Relaxed structures from a DFT study of interstitial O at the Ga core of the 30° Shockley partial in GaSb (F-43m)

They can include metastable forms and reference structures, such as a clean host or a free molecule. Learned potentials proposed many of the starting structures, and made any amorphous part.

The defect in the perfect supercell (Ga288OSb288), relaxed in r2SCAN:
577
Lattice="22.5373 -21.2484 0 22.5373 21.2484 0 0 0 17.3492" pbc="T T T"
Sb 22.538 -18.593 0.002
Ga 25.042 -17.708 0.002
Sb 17.529 -15.05 0.003
Sb 25.04 -15.053 0.003
Ga 20.033 -14.166 0.002
Ga 27.543 -14.168 0.004
Sb 12.522 -11.51 0.001
Sb 20.033 -11.511 0.003
Sb 27.541 -11.513 0.005
Ga 15.025 -10.625 0.002
Ga 22.537 -10.627 0.003
Ga 30.043 -10.626 0.006
Sb 15.024 -7.969 0.002
Sb 22.533 -7.971 0.003
Ga 10.018 -7.082 0
Ga 17.528 -7.085 0.003
Ga 25.035 -7.084 0.005
Sb 10.017 -4.426 0.001
Sb 17.529 -4.429 0.002
Sb 25.038 -4.428 0.006
Sb 32.532 -4.412 0.033
Sb 40.071 -4.42 0.009
Ga 5.011 -3.54 0.001
Ga 12.521 -3.541 0.001
Ga 20.034 -3.547 0.002
Ga 27.541 -3.542 0.009
Ga 35.029 -3.488 0.045
Sb 5.01 -0.884 0.002
Sb 12.521 -0.885 0.001
Sb 20.035 -0.891 -0.001
Sb 27.545 -0.886 0.005
Sb 42.572 -0.883 0.002
Sb 35.04 -0.847 0.024
Ga 0.001 0.001 0.002
Ga 7.514 0.002 0.002
Ga 15.025 -0.001 0
Ga 22.538 -0.004 0.001
Ga 30.048 0.003 0.007
Ga 37.557 0.005 0.007
Sb 7.514 2.657 0.002
Sb 30.049 2.658 0.003
Sb 37.561 2.66 0.004
Ga 10.018 3.544 0.001
Ga 25.043 3.539 0
Ga 32.553 3.542 0.001
Ga 40.066 3.543 0.003
Sb 10.017 6.199 0.001
Sb 32.554 6.198 0
Ga 12.522 7.084 0
Ga 27.548 7.083 -0.001
Ga 35.059 7.083 0.001
Sb 12.516 9.74 0.006
Ga 30.052 10.625 -0.001
Sb 15.036 13.278 0.004
Sb 30.052 13.281 -0.001
Ga 17.534 14.175 0.001
Ga 25.05 14.167 -0.001
Sb 25.044 16.823 0
Ga 20.038 17.71 0.003
Sb 29.955 -7.97 0.051
Ga 32.419 -7.065 0.108
Ga 36.299 -7.078 2.144
Sb 16.282 9.731 2.139
Ga 21.285 -17.708 2.171
Sb 21.284 -15.053 2.172
Sb 28.798 -15.051 2.172
Ga 16.277 -14.165 2.171
Ga 23.787 -14.168 2.172
Sb 16.277 -11.51 2.171
Sb 23.785 -11.513 2.174
Sb 31.298 -11.508 2.174
Ga 11.27 -10.624 2.169
Ga 18.781 -10.625 2.172
Ga 26.288 -10.627 2.176
Ga 33.8 -10.617 2.174
Sb 11.269 -7.968 2.169
Sb 18.779 -7.97 2.172
Sb 26.251 -7.971 2.194
Sb 33.788 -7.961 2.196
Ga 13.773 -7.083 2.17
Ga 21.284 -7.087 2.173
Ga 28.737 -7.077 2.215
Sb 6.263 -4.426 2.169
Sb 13.773 -4.428 2.17
Sb 21.285 -4.432 2.171
Sb 28.784 -4.422 2.186
Sb 36.301 -4.42 2.179
Ga 8.766 -3.54 2.17
Ga 16.277 -3.543 2.17
Ga 23.788 -3.544 2.175
Ga 31.285 -3.525 2.193
Ga 38.807 -3.539 2.174
Sb 1.254 -0.885 2.17
Sb 8.766 -0.885 2.17
Sb 16.277 -0.888 2.168
Sb 23.79 -0.888 2.171
Sb 31.292 -0.872 2.185
Sb 38.812 -0.883 2.172
Ga 3.758 0.001 2.17
Ga 11.27 0.001 2.17
Ga 18.783 -0.008 2.167
Ga 26.294 -0.001 2.173
Ga 33.791 0.026 2.19
Ga 41.317 0 2.171
Sb 18.786 2.647 2.162
Sb 3.757 2.656 2.171
Sb 11.27 2.656 2.17
Sb 26.295 2.654 2.169
Sb 33.8 2.675 2.18
Sb 41.318 2.655 2.171
Ga 6.261 3.542 2.171
Ga 13.774 3.54 2.168
Ga 21.288 3.537 2.165
Ga 28.798 3.542 2.172
Ga 36.309 3.545 2.173
Sb 13.775 6.196 2.167
Sb 21.291 6.192 2.161
Sb 28.799 6.198 2.168
Sb 36.31 6.2 2.171
Ga 8.765 7.085 2.171
Ga 16.281 7.076 2.154
Ga 23.794 7.08 2.164
Ga 31.303 7.083 2.169
Sb 23.796 9.736 2.162
Sb 31.304 9.739 2.168
Ga 18.785 10.621 2.156
Ga 26.299 10.624 2.166
Sb 18.791 13.277 2.16
Sb 26.302 13.28 2.166
Ga 21.293 14.165 2.163
Ga 28.804 14.167 2.168
Sb 21.29 16.821 2.17
Ga 23.793 17.708 2.169
Sb 22.538 -18.593 4.339
Ga 25.042 -17.707 4.34
Sb 17.528 -15.052 4.34
Sb 25.042 -15.052 4.34
Ga 20.032 -14.167 4.341
Ga 27.546 -14.166 4.341
Sb 12.521 -11.509 4.339
Sb 20.031 -11.512 4.341
Sb 27.543 -11.51 4.343
Ga 15.025 -10.624 4.34
Ga 22.535 -10.627 4.343
Ga 30.046 -10.623 4.344
Sb 15.024 -7.969 4.339
Ga 10.019 -7.082 4.338
Ga 17.527 -7.084 4.34
Sb 10.017 -4.426 4.339
Sb 17.528 -4.429 4.34
Sb 25.035 -4.427 4.348
Sb 40.067 -4.427 4.336
Ga 5.011 -3.54 4.338
Ga 12.521 -3.542 4.339
Ga 20.034 -3.55 4.339
Ga 35.05 -3.534 4.348
Sb 5.01 -0.885 4.339
Sb 12.521 -0.886 4.338
Sb 20.037 -0.896 4.334
Sb 27.541 -0.882 4.348
Sb 35.053 -0.879 4.343
Sb 42.571 -0.886 4.338
Ga 0.001 0 4.339
Ga 7.514 0.001 4.339
Ga 15.026 -0.003 4.337
Ga 22.538 -0.004 4.339
Ga 37.559 0.002 4.341
Sb 7.514 2.657 4.339
Sb 15.027 2.652 4.335
Sb 22.541 2.652 4.334
Sb 30.047 2.662 4.346
Sb 37.561 2.657 4.341
Ga 10.018 3.542 4.338
Ga 17.533 3.53 4.328
Ga 25.044 3.539 4.337
Ga 40.066 3.541 4.34
Ga 32.549 3.552 4.349
Sb 10.018 6.198 4.339
Sb 17.537 6.185 4.318
Sb 25.046 6.195 4.333
Sb 32.552 6.205 4.343
Ga 12.522 7.082 4.335
Ga 20.038 7.077 4.328
Ga 27.549 7.083 4.337
Ga 35.058 7.084 4.34
Sb 12.521 9.738 4.335
Sb 20.041 9.733 4.322
Sb 27.551 9.738 4.334
Ga 15.027 10.617 4.306
Ga 22.544 10.622 4.329
Ga 30.053 10.625 4.337
Sb 15.027 13.274 4.279
Sb 22.55 13.277 4.327
Sb 30.054 13.28 4.337
Ga 17.53 14.165 4.323
Ga 25.051 14.166 4.333
Sb 25.046 16.822 4.337
Ga 20.034 17.706 4.337
Sb 22.521 -7.972 4.351
Sb 30.037 -7.966 4.352
Ga 25.018 -7.083 4.362
Ga 32.541 -7.08 4.366
Sb 32.547 -4.423 4.352
Ga 27.538 -3.537 4.353
Ga 30.043 0.007 4.353
Ga 36.295 -7.078 6.405
Ga 21.285 -17.708 6.508
Sb 21.286 -15.052 6.509
Sb 28.799 -15.05 6.509
Ga 16.276 -14.167 6.509
Ga 23.79 -14.167 6.51
Sb 16.276 -11.511 6.509
Sb 23.79 -11.511 6.511
Sb 31.303 -11.508 6.51
Ga 11.27 -10.623 6.508
Ga 18.779 -10.626 6.51
Ga 26.294 -10.624 6.514
Sb 11.269 -7.968 6.508
Sb 18.773 -7.971 6.512
Sb 26.292 -7.968 6.519
Sb 33.798 -7.967 6.525
Ga 13.772 -7.083 6.508
Ga 21.274 -7.085 6.517
Ga 28.798 -7.083 6.525
Sb 6.262 -4.426 6.507
Sb 13.772 -4.428 6.508
Sb 21.282 -4.43 6.511
Sb 28.796 -4.427 6.518
Sb 36.307 -4.425 6.507
Ga 8.766 -3.541 6.507
Ga 16.276 -3.543 6.508
Ga 23.785 -3.542 6.515
Ga 31.301 -3.542 6.523
Ga 38.813 -3.543 6.503
Sb 1.254 -0.885 6.507
Sb 8.765 -0.885 6.508
Sb 16.277 -0.888 6.507
Sb 23.787 -0.887 6.511
Sb 31.3 -0.885 6.517
Sb 38.813 -0.887 6.508
Ga 3.758 0.001 6.507
Ga 11.269 0 6.507
Ga 18.785 -0.015 6.501
Ga 26.29 0.001 6.515
Ga 33.804 0 6.515
Ga 41.318 -0.001 6.507
Sb 18.79 2.636 6.491
Sb 3.758 2.656 6.508
Sb 11.27 2.655 6.507
Sb 26.293 2.657 6.509
Sb 33.805 2.656 6.512
Sb 41.319 2.655 6.508
Ga 6.262 3.542 6.508
Ga 13.775 3.538 6.504
Ga 21.289 3.535 6.502
Ga 28.796 3.545 6.513
Ga 36.309 3.541 6.51
Sb 13.776 6.193 6.502
Sb 21.292 6.192 6.496
Sb 28.798 6.2 6.508
Sb 36.309 6.197 6.509
Ga 8.766 7.084 6.508
Ga 16.284 7.065 6.483
Ga 23.795 7.08 6.501
Ga 31.301 7.087 6.511
Sb 16.289 9.719 6.465
Sb 23.798 9.736 6.496
Sb 31.303 9.742 6.508
Ga 11.271 10.626 6.506
Ga 18.788 10.618 6.488
Ga 26.3 10.624 6.502
Sb 18.799 13.275 6.482
Sb 26.301 13.28 6.502
Ga 21.299 14.165 6.491
Ga 28.803 14.167 6.505
Sb 21.289 16.82 6.504
Ga 23.792 17.708 6.505
Sb 15.056 13.256 8.501
Sb 17.548 6.157 8.636
Ga 15.035 10.6 8.626
Ga 17.547 14.163 8.643
Sb 22.539 -18.593 8.677
Ga 25.043 -17.706 8.677
Sb 17.529 -15.052 8.677
Sb 25.044 -15.051 8.678
Ga 20.033 -14.167 8.677
Ga 27.548 -14.164 8.678
Sb 12.521 -11.51 8.677
Sb 20.033 -11.511 8.678
Sb 27.55 -11.508 8.681
Ga 15.024 -10.625 8.677
Ga 22.537 -10.626 8.68
Ga 30.055 -10.622 8.683
Sb 15.021 -7.97 8.678
Sb 22.535 -7.971 8.681
Sb 30.058 -7.967 8.691
Ga 10.017 -7.082 8.676
Ga 17.523 -7.084 8.68
Ga 25.039 -7.084 8.685
Ga 32.569 -7.089 8.719
Sb 10.017 -4.427 8.676
Sb 17.527 -4.429 8.678
Sb 25.04 -4.428 8.682
Sb 32.557 -4.431 8.69
Sb 40.07 -4.43 8.669
Ga 5.009 -3.54 8.676
Ga 12.521 -3.542 8.677
Ga 20.031 -3.545 8.679
Ga 27.545 -3.542 8.686
Ga 35.062 -3.548 8.691
Sb 5.01 -0.884 8.676
Sb 12.52 -0.887 8.676
Sb 20.033 -0.89 8.676
Sb 27.545 -0.886 8.681
Sb 35.059 -0.89 8.681
Sb 42.572 -0.886 8.675
Ga 0.001 0 8.676
Ga 7.514 0.001 8.676
Ga 15.024 -0.002 8.676
Ga 22.536 -0.002 8.678
Ga 30.049 0 8.685
Ga 37.562 -0.001 8.677
Sb 7.514 2.657 8.677
Sb 15.025 2.654 8.675
Sb 22.538 2.653 8.674
Sb 30.049 2.656 8.68
Sb 37.562 2.655 8.677
Ga 10.018 3.543 8.676
Ga 17.538 3.509 8.657
Ga 25.041 3.541 8.677
Ga 32.553 3.541 8.68
Ga 40.066 3.54 8.677
Sb 10.019 6.199 8.676
Sb 25.043 6.197 8.673
Sb 32.554 6.197 8.677
Ga 12.525 7.08 8.672
Ga 20.041 7.075 8.664
Ga 27.546 7.084 8.676
Ga 35.058 7.083 8.677
Sb 12.525 9.736 8.671
Sb 20.048 9.732 8.654
Sb 27.548 9.74 8.673
Ga 22.549 10.621 8.663
Ga 30.051 10.627 8.676
Sb 22.55 13.277 8.66
Sb 30.051 13.282 8.675
Ga 25.051 14.167 8.669
Sb 25.042 16.822 8.675
Ga 20.036 17.706 8.672
Ga 36.349 -7.096 10.617
Ga 21.286 -17.707 10.845
Sb 21.286 -15.052 10.846
Sb 28.803 -15.048 10.847
Ga 16.277 -14.167 10.845
Ga 23.791 -14.166 10.846
Sb 16.277 -11.511 10.845
Sb 23.791 -11.511 10.847
Ga 11.269 -10.624 10.845
Ga 18.78 -10.626 10.846
Ga 26.295 -10.624 10.849
Sb 11.268 -7.968 10.845
Sb 18.778 -7.97 10.846
Ga 13.771 -7.083 10.846
Ga 21.282 -7.086 10.848
Sb 6.261 -4.426 10.844
Sb 13.772 -4.428 10.846
Sb 21.285 -4.43 10.847
Sb 36.324 -4.45 10.85
Ga 8.765 -3.541 10.845
Ga 16.276 -3.543 10.846
Ga 23.788 -3.543 10.849
Ga 38.817 -3.543 10.837
Sb 1.253 -0.885 10.845
Sb 8.765 -0.885 10.845
Sb 16.276 -0.887 10.844
Sb 23.789 -0.887 10.846
Sb 38.816 -0.887 10.845
Ga 3.757 0.001 10.845
Ga 11.269 0 10.845
Ga 18.782 -0.006 10.844
Ga 26.293 -0.001 10.848
Ga 33.807 -0.003 10.85
Ga 41.32 -0.001 10.844
Sb 18.784 2.649 10.839
Sb 3.759 2.657 10.845
Sb 11.268 2.655 10.845
Sb 26.294 2.655 10.845
Sb 33.806 2.654 10.847
Sb 41.319 2.655 10.845
Ga 6.263 3.544 10.846
Ga 13.771 3.542 10.845
Ga 21.286 3.537 10.841
Ga 28.797 3.542 10.847
Ga 36.31 3.54 10.846
Sb 13.77 6.199 10.847
Sb 21.288 6.193 10.837
Sb 28.798 6.197 10.844
Sb 36.31 6.196 10.845
Ga 16.296 7.011 10.799
Ga 8.77 7.088 10.847
Ga 23.791 7.082 10.84
Ga 31.302 7.084 10.845
Sb 16.323 9.651 10.755
Sb 23.793 9.738 10.837
Sb 31.303 9.739 10.844
Ga 11.283 10.631 10.844
Ga 18.799 10.611 10.822
Ga 26.296 10.625 10.841
Sb 18.796 13.274 10.821
Sb 26.296 13.281 10.841
Ga 21.301 14.164 10.826
Ga 28.799 14.167 10.844
Sb 21.283 16.82 10.844
Ga 23.788 17.707 10.844
Sb 31.313 -11.504 10.85
Sb 26.293 -7.969 10.852
Sb 33.848 -7.965 10.88
Ga 28.798 -7.085 10.857
Sb 28.799 -4.428 10.853
Ga 31.305 -3.544 10.858
Sb 31.303 -0.887 10.852
Sb 15.225 13.105 12.573
Ga 15.092 10.494 12.921
Sb 22.54 -18.59 13.014
Ga 25.044 -17.705 13.014
Sb 17.529 -15.052 13.014
Sb 25.044 -15.05 13.014
Ga 20.033 -14.167 13.014
Ga 27.549 -14.163 13.015
Sb 12.521 -11.51 13.013
Sb 20.033 -11.511 13.014
Sb 27.551 -11.508 13.016
Ga 15.025 -10.625 13.014
Ga 22.537 -10.626 13.015
Ga 30.055 -10.618 13.019
Sb 15.024 -7.969 13.014
Sb 22.533 -7.971 13.016
Sb 30.064 -7.963 13.018
Ga 10.017 -7.082 13.013
Ga 17.527 -7.084 13.015
Ga 25.036 -7.085 13.017
Sb 10.017 -4.426 13.013
Sb 17.528 -4.429 13.014
Sb 25.041 -4.429 13.017
Sb 32.553 -4.428 13.03
Sb 40.062 -4.405 13.021
Ga 35.062 -3.564 13.03
Ga 5.01 -3.539 13.013
Ga 12.521 -3.541 13.014
Ga 20.033 -3.546 13.015
Ga 27.545 -3.542 13.02
Sb 5.01 -0.883 13.013
Sb 12.521 -0.885 13.013
Sb 20.034 -0.891 13.012
Sb 27.545 -0.887 13.017
Sb 35.062 -0.901 13.011
Sb 42.573 -0.881 13.015
Ga 0.003 0.003 13.014
Ga 7.514 0.004 13.014
Ga 15.025 -0.001 13.013
Ga 22.538 -0.003 13.014
Ga 30.049 -0.001 13.019
Ga 37.56 -0.002 13.013
Sb 7.516 2.66 13.014
Sb 15.026 2.655 13.011
Sb 22.539 2.653 13.01
Sb 30.05 2.655 13.015
Sb 37.562 2.654 13.014
Ga 10.021 3.548 13.014
Ga 17.532 3.534 13.009
Ga 25.042 3.54 13.012
Ga 32.553 3.542 13.014
Ga 40.066 3.54 13.013
Sb 10.024 6.206 13.015
Sb 17.533 6.188 13.001
Sb 25.043 6.196 13.009
Sb 32.554 6.198 13.013
Ga 12.524 7.113 13.018
Ga 20.036 7.077 13.004
Ga 27.547 7.083 13.012
Ga 35.058 7.082 13.013
Sb 20.039 9.734 13
Sb 27.548 9.739 13.01
Sb 12.536 9.775 13.023
Ga 22.542 10.623 13.005
Ga 30.051 10.625 13.012
Sb 22.538 13.279 13.005
Sb 30.051 13.281 13.012
Ga 17.601 14.198 13.017
Ga 25.043 14.167 13.009
Sb 25.043 16.823 13.012
Ga 20.035 17.713 13.017
Ga 32.58 -7.082 13.06
O 36.326 -7.647 13.766
Ga 21.287 -17.706 15.183
Sb 21.286 -15.05 15.183
Sb 28.798 -15.05 15.184
Ga 16.277 -14.167 15.182
Ga 23.791 -14.166 15.183
Sb 16.277 -11.511 15.182
Sb 23.79 -11.511 15.184
Sb 31.308 -11.506 15.185
Ga 11.27 -10.624 15.181
Ga 18.781 -10.626 15.183
Ga 26.294 -10.624 15.184
Ga 33.806 -10.588 15.203
Sb 11.269 -7.968 15.181
Sb 18.778 -7.97 15.183
Sb 26.288 -7.969 15.184
Ga 13.773 -7.083 15.182
Ga 21.282 -7.086 15.184
Ga 28.792 -7.083 15.183
Sb 6.262 -4.426 15.181
Sb 13.773 -4.427 15.182
Sb 21.285 -4.431 15.183
Sb 28.794 -4.427 15.19
Sb 36.29 -4.355 15.244
Ga 8.765 -3.54 15.182
Ga 16.277 -3.543 15.182
Ga 23.788 -3.544 15.185
Ga 31.298 -3.54 15.198
Ga 38.81 -3.529 15.201
Sb 1.254 -0.884 15.182
Sb 8.765 -0.884 15.182
Sb 16.277 -0.887 15.181
Sb 23.79 -0.888 15.182
Sb 31.3 -0.884 15.189
Sb 38.815 -0.876 15.186
Ga 3.758 0.001 15.182
Ga 11.27 0.002 15.182
Ga 18.783 -0.006 15.18
Ga 26.294 -0.001 15.185
Ga 33.806 -0.003 15.178
Ga 41.319 0.005 15.184
Sb 18.785 2.649 15.177
Sb 3.758 2.656 15.183
Sb 11.27 2.658 15.182
Sb 26.295 2.655 15.181
Sb 33.806 2.654 15.181
Sb 41.32 2.659 15.183
Ga 6.261 3.543 15.183
Ga 13.774 3.544 15.179
Ga 21.287 3.538 15.178
Ga 28.798 3.542 15.182
Ga 36.309 3.541 15.182
Sb 13.774 6.201 15.179
Sb 21.288 6.194 15.174
Sb 28.799 6.197 15.18
Sb 36.31 6.197 15.182
Ga 8.763 7.087 15.184
Ga 16.282 7.076 15.172
Ga 23.792 7.081 15.177
Ga 31.303 7.084 15.181
Sb 16.288 9.732 15.162
Sb 23.793 9.737 15.175
Sb 31.303 9.739 15.18
Ga 18.79 10.618 15.169
Ga 26.297 10.624 15.178
Sb 18.796 13.276 15.191
Sb 26.296 13.28 15.177
Ga 21.297 14.167 15.18
Ga 28.799 14.167 15.18
Sb 21.288 16.823 15.183
Ga 23.792 17.708 15.181
Sb 33.645 -7.946 15.327
Ga 36.081 -6.974 15.428
Sb 15.026 2.656 17.347
Sb 22.54 2.652 17.347
Ga 17.532 3.533 17.344
Sb 17.535 6.188 17.338
Sb 25.044 6.195 17.346
Ga 20.038 7.079 17.343
Sb 20.041 9.735 17.34
Sb 27.549 9.738 17.346
Ga 15.018 10.623 17.327
Ga 22.544 10.623 17.343
Sb 22.548 13.279 17.346
